First-principles data

compound, system, method, remark, result
NiCp2 adsorbed on bare RuAl(110), "molecular adsorption, coverage 1.00 nm⁻²", rev-vdW-DF2, "the same calculation in r2SCAN+rVV10 missed its lab check; partly dissociated, with a bond stretched by over 18%", adsorption energy E_ads (negative = exothermic) -3.14 eV
InCl3 adsorbed at a hydroxylated wurtzite ZnO(0001) surface bearing 5.6 OH in bridging sites per nm², "molecular adsorption, coverage 0.92 nm⁻²", rev-vdW-DF2//r2SCAN+rVV10, "not checked against measurements; the slab has an unscreened polarization field; counts from the monomer, though the vapour can be largely dimers; a bond of the surface opens", adsorption energy E_ads (negative = exothermic) -3.22 eV
Ti(NMe2)4 adsorbed on a free monolayer of WSe2, "molecular adsorption, coverage 0.66 nm⁻²", r2SCAN+rVV10, not checked against measurements, adsorption energy E_ads (negative = exothermic) -0.68 eV
N adatom on clean Ni(111), θ = 1.20 nm⁻², RPBE, the same calculation in r2SCAN+rVV10 missed its lab check, adsorption energy E_ads (negative = exothermic) -4.94 eV; E_ads (vs. ½ N2) 0.12 eV
BH2OC(CH3)(CHC(CH3)(O))(ads) on Ir(111), -, RPBE//rev-vdW-DF2, "the same calculation in rev-vdW-DF2 missed its lab check; some starts fell apart, so it may be short-lived", "E_ads (negative if bound) -0.09 eV; formation energy relative to BH3(g), H2O(g), CH4(g) and H2(g) 4.55 eV"
"SiH3Cl surface species on an WSi2(112) slab (tetragonal, Si-terminated)", -, optB88-vdW//rev-vdW-DF2, the same calculation in rev-vdW-DF2 missed its lab check, "E_ads (negative if bound) -0.39 eV; ΔEf (vs. SiH4(g), HCl(g), H2(g)) -1.18 eV"
WCl5 adsorbed on bare anatase TiO2(101), "coverage 0.86 per nm², intact", ωB97M-V//r2SCAN+rVV10, not checked against measurements, adsorption energy E_ads (negative = exothermic) -2.32 eV
surface-bound SiO on (10-11)-oriented hexagonal MoSi2 with silicon termination, -, RPBE//rev-vdW-DF2, the same calculation in rev-vdW-DF2 missed its lab check, "E_ads (negative if bound) -2.00 eV; ΔEf (vs. H2O(g), SiH4(g), H2(g)) -0.65 eV"
SiH4 adsorbed on Si-terminated C54-TiSi2(111) precovered with 17.6 Ti per nm², 1.36 nm² cell, optB88-vdW//rev-vdW-DF2, the same calculation in rev-vdW-DF2 missed its lab check on clean surfaces; an adsorbed state may be short-lived; it may split as it lands, E_ads (negative if bound) -0.48 eV
TiI4 adsorbed on the clean α-Al2O3(0001) surface, "molecular adsorption, coverage 0.73 nm⁻²", rev-vdW-DF2//r2SCAN+rVV10, "not checked against measurements; partly dissociated, with a bond stretched by over 18%; at best metastable, as a reacted form is lower in r2SCAN+rVV10", adsorption energy E_ads (negative = exothermic) -2.84 eV
HfF4 adsorbed on amorphous HfO2 with 6.7 OH per nm², "coverage 0.84 per nm², intact", ωB97M-V//r2SCAN+rVV10, "not checked against measurements; one small patch, and a learned potential made the glass", adsorption energy E_ads (negative = exothermic) -3.54 eV
Ni(iPr-amd)2 adsorbed on Ni/Si-terminated NiSi(111) precovered with 2.6 Si per nm², "1.54 nm² cell, iPr-amd: N,N'-diisopropylacetamidinate", RPBE//rev-vdW-DF2, "the same calculation in rev-vdW-DF2 missed its lab check on clean surfaces; the surface itself rearranges; the layer rearranges into a higher form than its reference, and a lower one may exist", E_ads (negative if bound) -0.26 eV
single S atom adsorbed on an a-SiO2 slab bearing 4.1 OH per square nanometre, θ = 0.69 nm⁻², ωB97M-V//r2SCAN+rVV10, "the same calculation in r2SCAN+rVV10 missed its lab check; one small patch, and a learned potential made the glass; the surface is metastable, as it has a lower form; a bond of the surface opens", adsorption energy E_ads (negative = exothermic) -1.53 eV
"BuOH adsorbed on Ru(0001), with a quarter layer of O in hcp hollows (2×2)", "molecular adsorption, coverage 0.99 nm⁻²", r2SCAN+rVV10, not checked against measurements, adsorption energy E_ads (negative = exothermic) -1.41 eV
"SiMe3Cl adsorbed on Si(100)-(2×1), with one Cl on each dimer atom", "molecular adsorption, coverage 0.85 nm⁻²", RPBE-D3//r2SCAN+rVV10, not checked against measurements, adsorption energy E_ads (negative = exothermic) -0.29 eV
SiH2(NMe2)2 adsorbed on bare Co(0001), "molecular adsorption, coverage 1.19 nm⁻²", r2SCAN+rVV10, "this method missed its lab check; at best metastable, as a reacted form is lower in r2SCAN+rVV10", adsorption energy E_ads (negative = exothermic) -2.80 eV
MoO2(acac)2 adsorbed on Mo(110), acac: acetylacetonate, optB88-vdW//rev-vdW-DF2, "the same calculation in rev-vdW-DF2 missed its lab check; some starts fell apart, so it may be short-lived", "E_ads (negative if bound) -5.95 eV; formation energy referenced to solid Mo and gas-phase CH4, H2O and H2 3.68 eV"
Hf(NEtMe)4 adsorbed on bare monoclinic ZrO2(-111), "molecular adsorption, coverage 0.75 nm⁻²", RPBE-D3//r2SCAN+rVV10, not checked against measurements, adsorption energy E_ads (negative = exothermic) -2.93 eV
Pd(acac)2 adsorbed on bare Cu(111), "coverage 0.67 per nm², intact", vdW-DF2, the same calculation in r2SCAN+rVV10 missed its lab check, adsorption energy E_ads (negative = exothermic) -1.13 eV
"EtOH adsorbed on bare Ge(100), with buckled dimers (p(2×2))", "coverage 0.78 per nm², intact", RPBE-D3//r2SCAN+rVV10, the same calculation in r2SCAN+rVV10 missed its lab check, adsorption energy E_ads (negative = exothermic) -0.61 eV
AlH(CH3)2/RhAl(110) with mixed Al/Rh termination, -, optB88-vdW//rev-vdW-DF2, the same calculation in rev-vdW-DF2 missed its lab check; a bond is so stretched that an adsorbate may be little more than its pieces, "E_ads (negative if bound) -2.36 eV; E_f [reference phases: Al(s), CH4(g), H2(g)] -0.75 eV"
RuI3* on mixed Ru/Si-terminated RuSi(110) (CsCl structure), -, optB88-vdW//rev-vdW-DF2, the same calculation in rev-vdW-DF2 missed its lab check, "E_ads (negative if bound) -5.23 eV; E_f [reference phases: Ru(s), HI(g), H2(g)] -3.82 eV"
SiH3(NiPr2)/β-Si3N4(0001) with 6.0 F nm⁻² and 6.0 NH nm⁻², "molecular adsorption, coverage 0.67 nm⁻²", rev-vdW-DF2//r2SCAN+rVV10, not checked against measurements, adsorption energy E_ads (negative = exothermic) -0.49 eV
"RuCp2 adsorbed on a free monolayer of MoS2, with one top S in 16 missing", "molecular adsorption, coverage 0.72 nm⁻²", rev-vdW-DF2//r2SCAN+rVV10, "not checked against measurements; the gap nearly closes, so it's sensitive to the cell and method", adsorption energy E_ads (negative = exothermic) -0.52 eV
atomic I adsorbed on Al-terminated θ-CuAl2(001), -, RPBE//rev-vdW-DF2, the same calculation in rev-vdW-DF2 missed its lab check, E_ads (negative if bound) -2.38 eV; formation energy relative to HI(g) and H2(g) -1.35 eV
"HCl adsorbed on bare diamond(100), with symmetric dimers (2×1)", "coverage 0.99 per nm², intact", rev-vdW-DF2//r2SCAN+rVV10, "the same calculation in r2SCAN+rVV10 missed its lab check; at best metastable, as a reacted form is lower in r2SCAN+rVV10", adsorption energy E_ads (negative = exothermic) -0.23 eV
NHNH adsorbed on Mo/N-terminated β-Mo2N(001), -, r2SCAN+rVV10//rev-vdW-DF2, the same calculation in rev-vdW-DF2 missed its lab check, E_ads (negative if bound) -3.81 eV; formation energy relative to NH3(g) and H2(g) -0.23 eV
(CH3)2NNH2/TiN(100) with mixed N/Ti termination, -, optB88-vdW//rev-vdW-DF2, the same calculation in rev-vdW-DF2 missed its lab check, "E_ads (negative if bound) -1.26 eV; ΔEf (vs. CH4(g), NH3(g), H2(g)) 2.12 eV"
CHF3 adsorbed on amorphous InGaZnO4 with 6.9 OH per nm², "coverage 0.86 per nm², intact", HSE06-D3//r2SCAN+rVV10, "not checked against measurements; one small patch, and a learned potential made the glass; the surface is metastable, as it has a lower form", adsorption energy E_ads (negative = exothermic) -0.41 eV
"atomic Cl adsorbed on 4H-SiC(0001), with one H on each top Si atom", coverage 1.02 per nm², HSE06-D3//r2SCAN+rVV10, "not checked against measurements; at best metastable, as a reacted form is lower in r2SCAN+rVV10; a bond of the surface opens", adsorption energy E_ads (negative = exothermic) 0.08 eV; E_ads (vs. ½ Cl2) 1.40 eV
"H2S adsorbed on GaAs(110), with one OH on each top Ga and one H on each top As", "coverage 0.74 per nm², intact", ωB97M-V//r2SCAN+rVV10, "not checked against measurements; the surface is metastable, as it has a lower form; at best metastable, as a reacted form is lower in r2SCAN+rVV10", adsorption energy E_ads (negative = exothermic) -0.37 eV
NH2 on clean MgO(100), "molecular adsorption, coverage 0.71 nm⁻²", r2SCAN+rVV10, not checked against measurements, adsorption energy E_ads (negative = exothermic) -0.68 eV